{"formula": "Sc3YGa2N6", "sg": "Cm", "xc": "DFT (PBEsol)", "formation energy [eV/atom]": -1.33}